DFT results

NbSnS2 (P6_3/mmc), at a pressure of 1.5 GPa
functional: r2SCAN
cell parameter a: 3.318 Å
unit-cell parameter c: 17.32 Å
calculated density: 5.545 g/cc
mean nearest-neighbor separation: 2.544 Å
shortest center-to-vertex distance in the Nb coordination polyhedron: 2.468 Å
first-shell Nb bond distance (max.): 2.468 Å
measured: NbSnS2 (P63/mmc) at ambient pressure: density 5.51 g/cm³ (X-ray density, X-ray powder diffraction); NbSnS2 (hexagonal, Sn-intercalated NbS2, P63/mmc) at ambient pressure: a = 3.324, c = 17.37 Å

Nd2Co3Al9 (Cmcm)
functional: PBE
cell parameter a: 12.86 Å
lattice parameter b: 7.544 Å
unit-cell parameter c: 9.483 Å